{"formula": "dicalcium cuprate", "sg": "Immm, #71", "case": "+1.5% strain along the [001] axis, no transverse cell relaxation", "xc": "TPSS", "density of states within about 0.2 eV of the Fermi level [states/eV per atom]": 0.123}
{"formula": "Sc2Te", "sg": "I4/mmm", "xc": "DFT (LDA)", "density of states within about 0.2 eV of the Fermi level [states/eV per atom]": 0.907}
{"formula": "AsSeCl", "sg": "P3m1, #156", "case": "+1.5% biaxial strain parallel to (0001)", "xc": "vdW-DF-C09", "energy relative to the unstrained cell [meV/atom]": 3.275, "mean in-plane stress, positive in tension [GPa]": 1.484}
{"formula": "AgZrGe2", "sg": "P4/nmm, #129", "xc": "OFR2", "volume [Å³ per atom]": 18}
{"formula": "ordered SrSi1.5Ge0.5", "sg": "Pmm2, #25", "xc": "DFT-PBEsol", "electron-phonon coupling constant λ": 0.962, "electrons' mean free path at 300 K [nm]": 3.956}
{"formula": "Ni6Zr2HfSc3", "sg": "C2/m, #12", "case": "+2% biaxial strain parallel to (001)", "xc": "hybrid DFT (HSE06)", "density of states within about 0.4 eV of the Fermi level [states/eV per atom]": 0.545, "energy relative to the unstrained cell [meV/atom]": 5.726, "mean in-plane stress, positive in tension [GPa]": 2.824}
{"formula": "Mg2PbSiSb4", "sg": "I-4", "case": "-0.8% biaxial strain in the (001) plane", "xc": "PET-MAD-S 1.6+D3(BJ) (machine-learned potential)", "lowest optical phonon at the zone centre (negative if imaginary) [cm⁻¹]": 41.34}
{"formula": "In2Sb", "sg": "P63/mmc, #194", "xc": "DFT-PBEsol", "remark": "doubtful", "density of states within about 0.2 eV of the Fermi level [states/eV per atom]": 0.344}
{"formula": "silver cadmium iodide", "sg": "P-42m, #111", "xc": "DD-PBE0", "calculated smallest direct gap [eV]": 3.324}
{"formula": "CrCu5", "sg": "P4/mmm", "xc": "DFT (r2SCAN)", "remark": "not the ground state; doubtful", "density [g/cm³]": 8.982, "mean distance to the nearest neighbour [Å]": 2.467, "lattice constant a [Å]": 2.467, "lattice constant c [Å]": 11.23, "mean distance from the Cu site to its 12 nearest neighbours [Å]": 2.524}
{"formula": "CuZrGeSi", "sg": "P4/nmm, #129", "xc": "DFT (r2SCAN)", "volume [Å³ per atom]": 16}
{"formula": "N2S3O2", "sg": "C2/c, #15", "case": "at 4 GPa", "xc": "r²SCAN+D3(BJ)-ATM", "calculated smallest direct gap [eV]": 1.351}